First-principles data

At the HSE06-D3(BJ)//r²SCAN+rVV10 level, the reaction GeH4(g) + Cl* → H* + GeH3Cl(g) (exchange with a surface group; the two bonds swap partners) at a surface Ge atom on Cl/Ge(110) (1.36 nm² simulation cell) (remark: not checked against measurements; includes the strain of a crowded layer) shows an adsorption energy prior to reaction, negative for binding of -0.18 eV, a reaction energy ΔE, separated reactants → separated products of -0.33 eV and an energy of the adsorbed products relative to the separated reactants, before desorption of 0.82 eV. According to HSE06 + transition-state theory with a kT/h prefactor, regular O site near the interface between amorphous InGaZnO₄ and amorphous Al₂O₃ on top of it (2.0 Å into the amorphous Al2O3 from interface 1, total charge +1, reaction: O-H → H on another O, sought towards the channel's middle) (remark: one path at one site in one model; not checked against measurements) has a zero-point-corrected log10 of the reverse reaction rate in s⁻¹ at 125 °C of 9.7 and a zero-point-corrected log10 of the reverse reaction rate in s⁻¹ at 400 °C of 11.3. At the HSE06-D3(BJ)//r²SCAN+rVV10 level, the reaction O-SiHCl2* + H2O + H2O → O-SiHCl(OH)* + HCl + H2O (co-reactant's ligand exchange; following O-H* + SiHCl3 → O-SiHCl2* + HCl; the grafted Si is bonded to one O of the surface) on α-cristobalite SiO₂(101) with 4.9 single Si-OH groups per nm² (1.63 nm² simulation cell) (remark: r2SCAN+rVV10 missed its lab check on barriers; a higher saddle may lie on the way) shows an activation energy from the adsorbed state of 0.64 eV, an apparent barrier referenced to separated reactants of -0.61 eV, an Eb,rev referenced to the adsorbed products of 0.52 eV and an overall energy barrier including desorption (largest rise from any state to a later one) of 0.96 eV. At the DD-r²SCAN level, a Hᵢ center in hafnium oxide [Pca2₁, #29] (charge-state-specific ground-state geometry) (remark: not checked against measurements) shows a trace of the relaxation volume tensor for q = +1, EF at the VBM of 1.6 Å³, a relaxation volume in charge state +1 with the Fermi level at the conduction band minimum of 3.4 Å³, a change in formation energy per unit tensile biaxial strain in the (001) plane for charge state +1 with the Fermi level at the valence band maximum of -26 meV/% and a linear coefficient of E_f(ε) for uniaxial stress in the [100] direction, ε > 0 in tension, charge state +1, εF at the VBM of -32 meV/%. At the DFT (r2SCAN) level, an O atom (bonded to 3 Ga and 1 Zn at 1.88 to 2.16 Å) in amorphous Ga-Zn mixed oxide with a molar Ga-to-Zn ratio of 5:1 (defect-free, melt-quenched sample 1) (remark: such values missed their lab check; a learned potential made the glass) shows a nuclear quadrupole coupling constant C_Q of ¹⁷O of 2.80 MHz and an EFG asymmetry parameter η of 0.55. At the rev-vdW-DF2//r²SCAN+rVV10 level, the reaction [C5H7O2]* + HfCl4 → Cl* + [C5H7O2]HfCl3* at a full inhibitor layer of acetylacetone (enol) (bound by Hacac → C5H7O2* + ½ H2; 2.7 per nm²) on bare (110) face of tungsten (1.48 nm² periodic slab model) (remark: not checked against measurements) shows an energy change of reaction from isolated reactants to adsorbed products of 0.08 eV. According to LAK on r²SCAN geometries, an O atom (bonded to 3 In and 1 Zn at 1.90 to 2.27 Å) in In-Ga-Zn oxide (amorphous, 3:1:2 metal atomic ratio) (defect-free, melt-quenched sample 6) (remark: such values missed their lab check; a learned potential made the glass; the sign means little, as η is near 1) has a nuclear quadrupole coupling constant C_Q of ¹⁷O of -1.44 MHz. According to HSE06 on r²SCAN geometries, an O atom (bonded to 1 In and 2 Ga at 1.81 to 2.13 Å) in amorphous InGaZnO₄ cooled from the melt at 270 K/ps (defect-free, melt-quenched sample 1) (remark: such values missed their lab check; a learned potential made the glass) has a nuclear quadrupole coupling constant C_Q of ¹⁷O of 5.88 MHz. At the HISS level, a N_Si center in diamond cubic silicon (spin state with total moment 0 μB for defect charge +1 and 1 μB for defect charge 0) (remark: this method missed its lab check) shows a (+1/0) level relative to the valence band maximum of 0.53 eV and a donor ionization energy (+1/0) of 0.90 eV. Measurements on Si (Fd-3m) find a defect level below the conduction band of 0.33 eV (for N, donor, off-center substitutional site) and a defect level below the conduction band of 0.19 eV (for N, donor, off-center substitutional). At the ωB97M-V//ωB97X-D3(BJ) level, gaseous Zr(OtBu) (name: (tert-butoxo)zirconium) shows an electronic energy difference E(quartet) − E(doublet) of 0.42 eV. At the B2GP-PLYP-D3(BJ)//ωB97X-D3(BJ) level, the vapor-phase elimination of atomic Cl from WF₂Cl₄ to give WF₂Cl₃ (remark: not checked against measurements) shows a BDE(0 K) of 2.55 eV. At the HSE06 on r²SCAN geometries level, a Ga atom (with a share of the trapped electrons; neighbours O at 1.88, 1.97, 1.98 and 1.99 Å; nearest metal Ga at 2.72 Å; 1.74 Å from the defect) at an O vacancy (charge 0; the missing O was bonded to 1 In and 2 Ga; nearest metals Ga at 1.6 Å, Ga at 1.7 Å, In at 2.2 Å, In at 3.3 Å and Ga at 3.5 Å) in amorphous In-Ga mixed oxide with a molar In-to-Ga ratio of 1:2 (remark: such values missed their lab check; a learned potential made the glass) shows a gallium-71 quadrupolar coupling C_Q of 23.8 MHz and an EFG asymmetry parameter η of 0.78. According to optB86b-vdW, an antiparallel bilayer of PtS2 on H-MoTe2 in AbA CbA stacking (registry given bottom first, anions in caps, strained to a shared lattice constant a) (remark: not checked against measurements) has a Δφ (electrostatic potential in vacuum, above minus below) of -394.7 mV, an interlayer shear mode of rigid layers of 17.5 1/cm and an interlayer breathing mode of rigid layers of 23.8 1/cm. At the r²SCAN+rVV10 level, a free-standing α-Ga₂O₃(112̄0) slab (corundum, R3̄c) with 3 cation layers (pristine surface, indexed using lattice parameters 5.0, 5.0 and 13.4 Å) (remark: this method missed its lab check; it may have no barrier to the lower form; only metastable) shows a relative change in interlayer spacing from the bulk value for cation layers 1 and 2 (layer 1 at the surface, mean of the two faces) of -0.3 %. At the r²SCAN+rVV10 level, an α-In2Se3-type monolayer of In2Se3 at the transition state of uniform reversal with its dipole like the polar form's (the polar form is taken with its fourfold metal below and sixfold above, in an applied vertical field D/ε0, positive upward, atoms held fixed) (remark: not checked against measurements) shows an energy difference from the polar phase in an applied field of 2 V/nm of 30.28 meV per 5-atom cell. At the rev-vdW-DF2 level, the conversion of adsorbed Mo(CH₂CHCHCH₂)₂ and adsorbed oxygen into adsorbed Mo(CH₂CHCHCH₂) and adsorbed CH₂CHCH(CH₂)O on Mo(110) (remark: a lower path, on which other bonds change too, may exist; the barrier may be too low, as DFT didn't follow the whole path; the barrier may be far too high, as the path may not begin at the reactant's lowest pose) shows a TS Mo···C distance (bond cleavage) of 4.27 Å, a C–O distance in the transition state, forming bond of 1.65 Å, a magnitude of the imaginary vibrational wavenumber at the saddle point, slab kept rigid of 237 1/cm, a net atomic Bader charges summed over the adsorbate in the transition state of -2.21 e and a zero-point energy contribution to the forward activation barrier of 0.04 eV.